Computed values

| formula | space group | system | method | remark | result |
|---|---|---|---|---|---|
| HfTiNbSi₆ (hafnium titanium niobium silicide) | Cm, monoclinic | neutral silicon vacancy defect (next to 4 Hf, 1 Nb and 4 Si), 36-atom supercell | optB88-vdW | - | density of states within about 0.4 eV of the Fermi energy 0.661 states/eV per atom |
| intermetallic Fe₃Ir (0001) surface | R3̄m, rhombohedral | 4.3 Å thick film | PBEsol+DMFT | - | largest local d moment surviving at long times in the paramagnet 2.721 μB; max. instantaneous d moment 2.891 μB |
| intermetallic Sr₂Pt₃Zn₄In | C222, orthorhombic | substitutional nickel on the zinc site (site 1 of 3), 1/12 substitution | DFT-PBEsol | - | density of states within about 0.4 eV of the Fermi energy 0.450 states/eV per atom |
| Ti3Fe5RuSi3 | Imm2 | - | DFT-PBEsol | - | E_f -0.80 eV atom⁻¹ |
| intermetallic Mn₂Co₄AlSn | C2/m, monoclinic | - | SOGGA | - | net magnetization 1.13 μB per atom |
| LaLu₂AlO₆ (lanthanum lutetium aluminum oxide) | Pmn2₁, orthorhombic | - | HISS | - | calculated Eg^dir 6.106 eV |
| AgCo₂NiF₈ (silver cobalt nickel fluoride) | Cmmm, orthorhombic | - | DFT-r2SCAN | not the ground state | maximum site-projected spin moment 2.869 μB |
| Sr₂H₃NO₆ | P6̄2m, hexagonal | substitutional phosphorus on the nitrogen site, 25% P-doped | sX-LDA | - | calculated maximum bandgap in the neighbourhood of the Fermi energy 4.627 eV; calculated E_gap (HOMO-LUMO) 4.627 eV |
| Al₂MnWO₈ (aluminum manganese tungsten oxide) | Cmmm, orthorhombic | - | AM05 | - | net magnetization 0.25 μB per atom |
| intermetallic TiPt₂CuAl₂ | P2/m, monoclinic | neutral titanium antisite on the platinum site (13-fold site), 36-atom supercell, elemental reference states | DFT-HSE06 | doubtful: it includes the strain energy of another functional's geometry | formation energy E_f 0.99 eV |
| intermetallic Ir₇Ga | Fm3̄m, cubic | substitutional mercury on the gallium site, 1/4 substitution | DFT-r2SCAN | - | lattice parameter a 7.711 Å; mean distance between the dopant and its 12 nearest neighbours 2.788 Å; change in average atomic volume 1.108 % |
| SrIn₂P₂ (strontium indium phosphide) | R3̄m, rhombohedral | substitutional tin on the phosphorus site, 1/14 substitution | DFT-HSE06 | doubtful: it includes the strain energy of another functional's geometry | substitution energy E_sub 1.91 eV |